Computed values

## amorphous Ga-Zn oxide (Ga:Zn = 2:1), O atom (bonded to 2 Ga and 2 Zn at 1.83 to 2.25 Å), defect-free, quenched sample 7
LAK on r2SCAN geometries results
remark: such values missed their lab check; a learned potential made the glass
quadrupole coupling C_Q of ¹⁷O: 3.43 MHz

## a-In–Ga–Zn–O with cation ratio In:Ga:Zn = 3:2:1, O atom (bonded to 1 In and 2 Ga; 3.84 Å from the defect) at an O vacancy holding one H (charge -1; as H on metal; the missing O was bonded to 1 In, 1 Ga and 1 Zn; nearest metals In at 1.7 Å, Ga at 1.8 Å, Ga at 2.7 Å, Ga at 3.1 Å and In at 3.7 Å)
HSE06 on r2SCAN geometries results
remark: such values missed their lab check; a learned potential made the glass; metals trap two of the electrons, and in HSE06 such forms are almost never as stable as charge +1; includes a lasting rearrangement of the glass
quadrupole coupling C_Q of ¹⁷O: 6.22 MHz

## amorphous gallium-zinc oxide (5:1 Ga:Zn), O atom (bonded to 2 Ga and 2 Zn; 2.61 Å from the defect) at an O vacancy holding one H (charge -1; as H on metal; the missing O was bonded to 2 Ga and 2 Zn; nearest metals Zn at 1.6 Å, Ga at 1.8 Å, Ga at 2.1 Å, Zn at 2.2 Å and Ga at 3.2 Å)
r2SCAN results
remark: such values missed their lab check; a learned potential made the glass; metals trap two of the electrons
quadrupole coupling C_Q of ¹⁷O: 3.69 MHz
field-gradient asymmetry η: 0.87

## amorphous indium-gallium oxide (3:1 In:Ga), O atom (bonded to 4 In; 3.57 Å from the defect) at interstitial H (charge -1; as a hydroxyl; nearest metals In at 2.5 Å, In at 2.5 Å, In at 2.6 Å, In at 2.8 Å and In at 3.2 Å)
HSE06 on r2SCAN geometries results
remark: such values missed their lab check; a learned potential made the glass; metals trap two of the electrons, and in HSE06 such forms are almost never as stable as charge +1; includes a lasting rearrangement of the glass
quadrupole coupling C_Q of ¹⁷O: -1.15 MHz

## a-In–Ga–Zn–O with cation ratio In:Ga:Zn = 2:1:1, O atom (bonded to 2 In and 1 Zn; 2.67 Å from the defect) at an O vacancy with one H 2.3 Å away (charge -1; as H on metal; the missing O was bonded to 1 In, 1 Ga and 1 Zn; the metals nearest to the vacant site are Ga at 1.6 Å, In at 1.8 Å, Zn at 2.6 Å, Zn at 2.9 Å and Ga at 3.4 Å)
r2SCAN results
remark: such values missed their lab check; a learned potential made the glass; metals trap two of the electrons, and in HSE06 such forms are almost never as stable as charge +1
quadrupole coupling C_Q of ¹⁷O: 3.28 MHz
field-gradient asymmetry η: 0.55

## amorphous indium-gallium oxide (1:5 In:Ga), O atom (bonded to 1 In and 2 Ga; 2.83 Å from the defect) at an O vacancy with one H 3.2 Å away (charge -1; as H on metal; the missing O was bonded to 3 Ga; the metals nearest to the vacant site are Ga at 1.6 Å, In at 1.8 Å, Ga at 2.1 Å, Ga at 3.1 Å and Ga at 3.4 Å)
r2SCAN results
remark: such values missed their lab check; a learned potential made the glass; metals trap two of the electrons, and in HSE06 such forms are almost never as stable as charge +1
quadrupole coupling C_Q of ¹⁷O: -6.11 MHz
field-gradient asymmetry η: 0.20

## a-In–Ga–Zn–O with cation ratio In:Ga:Zn = 1:3:6, O atom (bonded to 2 Ga and 1 Zn; 3.42 Å from the defect) at an O vacancy with one H 3.7 Å away (charge -1; as H on metal; the missing O was bonded to 1 Ga and 3 Zn; the metals nearest to the vacant site are Ga at 1.3 Å, Ga at 1.7 Å, Zn at 2.3 Å, Zn at 3.3 Å and Zn at 3.4 Å)
r2SCAN results
remark: such values missed their lab check; a learned potential made the glass; metals trap two of the electrons, and in HSE06 such forms are almost never as stable as charge +1
quadrupole coupling C_Q of ¹⁷O: 5.78 MHz
field-gradient asymmetry η: 0.62

## amorphous indium-zinc oxide (1:1 In:Zn), O atom (bonded to 2 In and 1 Zn; 3.62 Å from the defect) at an O vacancy holding one H (charge -1; as H on metal; the missing O was bonded to 3 In; nearest metals In at 2.1 Å, In at 2.2 Å, In at 2.3 Å, Zn at 3.1 Å and Zn at 3.2 Å)
HSE06 on r2SCAN geometries results
remark: such values missed their lab check; a learned potential made the glass; it may ionize in a larger cell; metals trap two of the electrons, and in HSE06 such forms are almost never as stable as charge +1
quadrupole coupling C_Q of ¹⁷O: 3.76 MHz

## a-In–Ga–Zn–O with cation ratio In:Ga:Zn = 1:4:1, O atom (bonded to 1 In and 2 Ga; 2.50 Å from the defect) at interstitial H (charge -1; as H on metal; nearest metals Ga at 1.5 Å, Ga at 2.6 Å, Ga at 2.6 Å, In at 2.9 Å and Zn at 3.2 Å)
r2SCAN results
remark: such values missed their lab check; a learned potential made the glass; usually not the lowest form at this charge; includes a lasting rearrangement of the glass
quadrupole coupling C_Q of ¹⁷O: 5.52 MHz
field-gradient asymmetry η: 0.67

## amorphous indium-zinc oxide (1:3 In:Zn), O atom (bonded to 1 In and 3 Zn at 1.98 to 2.27 Å), defect-free quenched configuration #5
r2SCAN with semicore states results
remark: such values missed their lab check; a learned potential made the glass
quadrupole coupling C_Q of ¹⁷O: -2.22 MHz

## amorphous gallium-zinc oxide (1:1 Ga:Zn), O atom (bonded to 2 Ga and 1 Zn at 1.81 to 1.98 Å), defect-free quenched configuration #3
LAK on r2SCAN geometries results
remark: such values missed their lab check; a learned potential made the glass
quadrupole coupling C_Q of ¹⁷O: 4.77 MHz

## amorphous Ga-Zn oxide (Ga:Zn = 1:5), O atom (bonded to 1 Ga and 2 Zn; 2.75 Å from the defect) at an O vacancy (charge +2; the missing O was bonded to 4 Zn; nearest metals Zn at 2.3 Å, Zn at 2.4 Å, Zn at 2.6 Å, Zn at 3.3 Å and Zn at 3.4 Å)
HSE06 on r2SCAN geometries results
remark: such values missed their lab check; a learned potential made the glass
quadrupole coupling C_Q of ¹⁷O: 4.08 MHz

## amorphous indium-gallium oxide (1:2 In:Ga), O atom (bonded to 1 In and 3 Ga; 3.11 Å from the defect) at interstitial H (charge +1; as a hydroxyl; nearest metals In at 2.5 Å, In at 2.5 Å, In at 2.7 Å, Ga at 2.7 Å and Ga at 2.7 Å)
HSE06 on r2SCAN geometries results
remark: such values missed their lab check; a learned potential made the glass
quadrupole coupling C_Q of ¹⁷O: -2.22 MHz

## amorphous indium-gallium oxide (1:1 In:Ga), O atom (bonded to 1 In and 2 Ga; 2.69 Å from the defect) at an O vacancy holding two H (charge 0; as two H on metals; the missing O was bonded to 2 In and 2 Ga; nearest metals Ga at 2.2 Å, Ga at 2.2 Å, In at 2.3 Å, In at 2.8 Å and In at 3.4 Å)
HSE06 on r2SCAN geometries results
remark: such values missed their lab check; a learned potential made the glass
quadrupole coupling C_Q of ¹⁷O: 6.25 MHz

## a-In–Ga–Zn–O with cation ratio In:Ga:Zn = 1:1:2, O atom (bonded to 1 In, 1 Ga and 3 Zn; to 1 In, 1 Ga and 2 Zn without the defect; 3.19 Å from the defect) at an O vacancy (charge +2; the missing O was bonded to 4 In; nearest metals In at 2.3 Å, In at 2.4 Å, In at 2.4 Å, Zn at 2.8 Å and In at 3.3 Å)
HSE06 on r2SCAN geometries results
remark: such values missed their lab check; a learned potential made the glass; includes a lasting rearrangement of the glass
quadrupole coupling C_Q of ¹⁷O: 2.96 MHz

## amorphous indium-zinc oxide (2:1 In:Zn), O atom (bonded to 3 In; 3.09 Å from the defect) at an O vacancy holding one H (charge +1; as H on metal; the missing O was bonded to 4 In; nearest metals In at 2.1 Å, In at 2.2 Å, In at 2.4 Å, In at 2.8 Å and Zn at 3.7 Å)
HSE06 on r2SCAN geometries results
remark: such values missed their lab check; a learned potential made the glass; the structure isn't a minimum in HSE06
quadrupole coupling C_Q of ¹⁷O: 4.76 MHz

## amorphous Ga-Zn oxide (Ga:Zn = 1:2), O atom (neighbours Ga at 1.91 Å (which has 4 O), Zn at 1.94 Å (4 O), Zn at 1.99 Å (3 O), Zn at 2.04 Å (4 O); 2.54 Å from the defect) at interstitial H (charge -1; as H on metal; nearest metals Zn at 1.7 Å, Zn at 1.7 Å, Zn at 2.6 Å, Ga at 2.7 Å and Zn at 2.7 Å)
r2SCAN results
remark: such values missed their lab check; a learned potential made the glass; usually not the lowest form at this charge
quadrupole coupling C_Q of ¹⁷O: 2.21 MHz
field-gradient asymmetry η: 0.54

## a-In–Ga–Zn–O with cation ratio In:Ga:Zn = 4:1:1, O atom (bonded to 2 In, 1 Ga and 1 Zn at 1.91 to 2.21 Å), defect-free quenched configuration #5
r2SCAN with semicore states results
remark: such values missed their lab check; a learned potential made the glass
quadrupole coupling C_Q of ¹⁷O: -0.84 MHz

## amorphous In-Ga-Zn oxide (In:Ga:Zn = 2:1:3), O atom (bonded to 1 Ga and 3 Zn; 2.15 Å from the defect) at an O vacancy (charge +2; the missing O was bonded to 2 Ga and 1 Zn; nearest metals Ga at 1.4 Å, Zn at 2.2 Å, Ga at 2.5 Å, Zn at 2.7 Å and Zn at 2.8 Å)
LAK on r2SCAN geometries results
remark: such values missed their lab check; a learned potential made the glass; includes a lasting rearrangement of the glass
quadrupole coupling C_Q of ¹⁷O: 2.81 MHz

## a-In–Ga–Zn–O with cation ratio In:Ga:Zn = 5:1:6, O atom (bonded to 2 In and 1 Ga; 3.90 Å from the defect) at interstitial H (charge -1; as H on metal; nearest metals In at 1.8 Å, Ga at 2.2 Å, Zn at 2.6 Å, Zn at 2.7 Å and Ga at 2.9 Å)
LAK on r2SCAN geometries results
remark: such values missed their lab check; a learned potential made the glass; usually not the lowest form at this charge
quadrupole coupling C_Q of ¹⁷O: 4.72 MHz

## glassy InGaZnO4, O atom (bonded to 1 In, 2 Ga and 1 Zn; 2.40 Å from the defect) at an O vacancy holding one H (charge -1; as H on metal; the missing O was bonded to 2 Ga and 1 Zn; nearest metals Ga at 1.4 Å, Zn at 1.9 Å, Ga at 2.3 Å, Ga at 3.0 Å and Zn at 3.4 Å)
HSE06 on r2SCAN geometries results
remark: such values missed their lab check; a learned potential made the glass; it may ionize in a larger cell; metals trap two of the electrons, and in HSE06 such forms are almost never as stable as charge +1; the sign means little, as η is near 1
quadrupole coupling C_Q of ¹⁷O: 2.75 MHz

## a-In–Ga–Zn–O with cation ratio In:Ga:Zn = 1:3:2, O atom (bonded to 1 In and 2 Ga; 2.72 Å from the defect) at an O vacancy holding two H (charge 0; as two H on metals; the missing O was bonded to 2 Ga and 2 Zn; nearest metals Zn at 1.9 Å, Ga at 2.0 Å, Ga at 2.1 Å, Zn at 2.4 Å and Zn at 3.4 Å)
r2SCAN results
remark: such values missed their lab check; a learned potential made the glass
quadrupole coupling C_Q of ¹⁷O: 5.46 MHz
field-gradient asymmetry η: 0.58

## a-In–Ga–Zn–O with cation ratio In:Ga:Zn = 3:1:1, O atom (bonded to 2 In and 1 Ga at 1.91 to 2.28 Å), defect-free quenched configuration #7
r2SCAN with semicore states results
remark: such values missed their lab check; a learned potential made the glass
quadrupole coupling C_Q of ¹⁷O: 4.98 MHz

## amorphous Ga2O3, O atom (bonded to 3 Ga at 1.83 to 1.93 Å), defect-free, quenched sample 7
LAK on r2SCAN geometries results
remark: such values missed their lab check; a learned potential made the glass
quadrupole coupling C_Q of ¹⁷O: 5.18 MHz